KLaNb2O7 (No. 38), (001) slab; r2SCAN+rVV10 (remark: may be polar); surface energy: 1.04 J/m²
Cd2ZnS3 (No. 36), temperature: 600, bands: hse06, carriers: electrons, doping: 19; r2SCAN's bands fitted to HSE06's (with spin-orbit coupling); band gap of the bands used, in HSE06 with spin-orbit coupling: 2.52 eV
monoclinic SrBiO3; derived from AMSET without the carriers' screening of phonons (r2SCAN's bands fitted to HSE06's, with spin-orbit coupling), and from the phonons' Boltzmann equation (r2SCAN); peak figure of merit with holes at 600 K for the lattice scaled from 300 K: 0.384
CeIrAl4Si2 (No. 123), (001) slab; DFT-r2SCAN; work function: 3.31 eV
BaIr2Ga2 (No. 70); DFT-r2SCAN; shear modulus: 35 GPa; Young's modulus: 94 GPa
ErSiO (No. 166); r2SCAN+rVV10 (remark: 4f moments left out); net magnetic moment: 0.00 μB per atom
chalcopyrite MgSiAs2 (No. 122); r2SCAN+rVV10; static dielectric constant: 10.8
Ag2CdSiTe3S (No. 8); HSEsol; formation energy: -0.30 eV per atom
Fe2CuGe2 (Pmma); DFT-r2SCAN; largest atomic moment: 2.37 μB; magnetisation: 0.00 T; size of the spin polarisation at Fermi level: 0.00 %; lead of parallel spins over the best other order: -34 meV per magnetic atom
ZnPtF6 (R-3); DFT-r2SCAN; formation energy: -1.96 eV per atom
Ca2AlO3Br (No. 129); HSE06, with r2SCAN's spin-orbit correction; theoretical band gap in the photodiode: 5.68 eV
La6MoO12 (R-3); DFT-r2SCAN; lattice thermal conductivity in its best direction at 300 K by the Boltzmann equation in r2SCAN: 3.42 W/(m K)
LaMoN3 (No. 15); DFT-r2SCAN; density: 5.63 g/cm³; energy above competing phases: -10 meV/atom; cohesive energy: 5.89 eV/atom
InPO4·H2O (No. 2); r2SCAN+rVV10; density: 4.17 g/cm³; energy above competing phases: -8 meV/atom; cohesive energy: 4.70 eV/atom [experiment: density = 4.088 g/cm³ (triclinic, calculated from X-ray cell)]
MgZn2Te3 (No. 9); DFT-HSE06; theoretical least direct gap: 2.52 eV; theoretical band gap with spin-orbit coupling: 2.22 eV
MgTeO4 (No. 13); DFT-HSE06; net magnetic moment: 0.00 μB per atom
Ag2CdSiTe4 (No. 121); r2SCAN with independent particles and HSE06's gap; spread of the onset of absorption between polarisations: 0.25 eV; electronic permittivity by independent particles: 8.57; limiting solar efficiency of a film 500 nm thick: 29.7 %; absorption coefficient at 589 nm: 9.56 per μm
MnZr2O6 (No. 12); r2SCAN+U; density: 5.73 g/cm³; energy above competing phases: 124 meV/atom
double perovskite Sr2LuBiO6; DFT-HSE06; theoretical least direct gap: 3.97 eV
Y3HgSe2 (No. 71); DFT-r2SCAN; volume: 25.4 Å³ per atom
Li2CaSiO4 (No. 121); DFT-r2SCAN; lattice thermal conductivity along a at 300 K by the Boltzmann equation in r2SCAN: 8.98 W/(m K); lattice thermal conductivity along b at 300 K by the Boltzmann equation in r2SCAN: 8.98 W/(m K); lattice thermal conductivity along c at 300 K by the Boltzmann equation in r2SCAN: 5.83 W/(m K); free path beyond which half of the heat is carried at 300 K by the Boltzmann equation in r2SCAN: 20.1 nm; mean lattice thermal conductivity with one isotope of each element at 300 K by the Boltzmann equation in r2SCAN: 8.08 W/(m K); share of the heat-carrying phonons' scattering that is by four-phonon collisions at 300 K by the Boltzmann equation in r2SCAN: 12.0 %
YC (No. 12); optB86b-vdW; theoretical band gap: 0.00 eV
YInS3 (No. 62); DFT-r2SCAN; Debye mean of the sound speeds: 3.11 km/s; highest sound speed in any direction: 5.96 km/s; lowest sound speed in any direction: 2.43 km/s; acoustic impedance of a polycrystal: 24.5 MRayl; least lattice thermal conductivity at 300 K by Cahill's model: 0.72 W/(m K)
TaNbO5 (No. 62); DFT-HSE06; electronic permittivity: 3.72; lowest optical vibration at Γ: 21 cm⁻¹; highest vibration at Γ, with the longitudinal shift: 1042 cm⁻¹